First-principles data

crystal	symmetry	case	functional	result
CuV2O6	P-1	start: r²SCAN	spin-polarised G0W0 from r²SCAN (with r²SCAN+U's spin-orbit coupling added)	band gap by G0W0 from r2SCAN with spin-orbit coupling 2.61 eV; splitting of the conduction edge between the spins by G0W0 from r2SCAN with spin-orbit coupling 1.04 eV; margin from the conduction edge up to the lowest empty d level by G0W0 from r2SCAN with spin-orbit coupling 0.00 eV
KMgBO3	P2_13	-	strained cells' levels (r²SCAN, without spin-orbit coupling)	electrons' deformation potential 3.5 eV
Nb3GaC2	P63/mmc	-	r²SCAN, from the optical spectrum	plasma energy of the free electrons 2.54 eV
double perovskite LiLa2OsO6	-	-	DFT-HSE06	computed band gap 2.40 eV
SnO(SO4)	C2/c	(110) face	DFT-r2SCAN	ionization potential 9.27 eV
8H hexagonal perovskite Ba2CrTaO6	-	-	DFT-r2SCAN	shear modulus 94 GPa; Young's modulus 235 GPa
TiVN	P31m	spin-orbit: if heavy	r²SCAN with the coupling to phonons	Sommerfeld coefficient γ in r2SCAN, with any correction for spin-orbit coupling 4.25 mJ/(mol K²)
9R Li	R-3m	(01-18) surface	r²SCAN+rVV10	surface energy 0.54 J/m²